Calculated properties

compound	case	theory	remark	minimum Mn-Si distance from the solute [Å]	minimum Mn-Al distance from the solute [Å]	minimum Mn-C distance from the solute [Å]	minimum Mn-Sc distance from the solute [Å]	Mn solute charge from Bader analysis [e]	atomic magnetic moment of the Mn solute, Hirshfeld partitioning [μ_B]
Mn substituting for Al at the coincidence interface of Al3Sc(111) with Si-terminated 3C-SiC(111)	most stable site, one solute atom per 1.16 nm², matched at 4:13 surface cells, rotated by 13.9°, SiC strained by 4.1% and 4.1%	DFT (r2SCAN)	an idealized interface, with no sites tried inside the SiC	2.65	2.75	2.81	2.93	0.05	3.71